Formula & Space group & System & Method & Remark & Isotropic ¹¹B hyperfine coupling a [MHz] & Axial ¹¹B hyperfine coupling b (A∥ = a + 2b) [MHz] & Quadrupole coupling eQVzz/h of ¹¹B [MHz] & Net spin on the atom (in its Voronoi cell) [electrons] \\
\hline
BN & F-43m & S on N's site next to a vacancy of B, charge +1, spin 1/2, about Cs symmetry, nucleus: B with 4 N at 1.54 to 1.56 Å, 1.54 Å from the atom with the most spin, mean of 2 alike & DD-PBE0 on HSE06 geometries & may be spin-contaminated & -17.8 & 2.85 & -0.19 & -0.005 \\